First-principles data

[rVV10] SnHfV2S8 in P2/m: mean distance between the vanadium site and the 6 closest atoms = 2.427 Å